{"compound": "Mg4Ag2InGaS8", "space_group": "Amm2", "method": "GGA-PBEsol", "Hill-averaged Poisson ratio": 0.367, "longitudinal wave speed cL in a polycrystal [km s⁻¹]": 4.956, "speed of sound (shear waves, polycrystal) [km s⁻¹]": 2.273, "elastic-constant Debye temperature TD [K]": 270.5}